Computed values

Formula, Symmetry, System, Method, Remark, ¹⁴N principal hyperfine coupling constant (smallest in magnitude) [MHz], Intermediate-magnitude principal value of the ¹⁴N hyperfine tensor [MHz], Largest-magnitude principal value of the ¹⁴N hyperfine tensor [MHz], Core-polarization correction to the ¹⁴N Fermi-contact hyperfine coupling [MHz]
beta-Si3N4, P63/m, "interstitial Ag, charge 0, spin 1/2, about C3h symmetry, nucleus: N with 3 Si at 1.73 to 1.74 Å, 5.23 Å from the atom with the most spin, mean of 3 alike", HSE06 hybrid DFT, -, 1.08, 1.11, 1.33, -0.01
wurtzite GaN, P63mc, "As on N's site next to interstitial F, charge 0, spin 1/2, about Cs symmetry, nucleus: N with 4 Ga at 1.92 to 1.98 Å, 3.17 Å from the atom with the most spin", HSE06 hybrid DFT, this charge is never the stable one, 10.9, 11.0, 26.8, -5.22
wurtzite AlN, P63mc, "Zn on Al's site next to Zn on Al's site, charge 0, spin 1, about Cs symmetry, nucleus: N with 2 Al at 1.86 to 1.87 Å and 2 Zn at 1.98 to 2.20 Å, with the most spin", HSE06 hybrid DFT, sensitive to the k-mesh, -5.05, -6.52, 40.4, -15.9
cubic C (carbon), "Fd-3m, #227", "substitutional arsenic next to substitutional nitrogen (As_C–N_C), charge +1, spin 1/2, about Cs symmetry, nucleus: N with 2 C at 1.44 Å and 1 As at 1.71 Å, part of the defect, 2.05 Å from the atom with the most spin", HSE06 hybrid DFT, -, 90.0, 90.2, 118, -7.63
4H-silicon carbide, -, "nitrogen substitutional on carbon next to a titanium substitutional on silicon (N_C–Ti_Si), 4H polytype, charge 0, spin 1/2, on the hexagonal site of C and the quasi-cubic site of Si, about Cs symmetry, nucleus: N with 3 Si at 1.83 Å and 1 Ti at 2.11 Å, part of the defect, 2.11 Å from the atom with the most spin", HSE06 hybrid DFT, -, -0.50, -2.80, -2.95, -0.01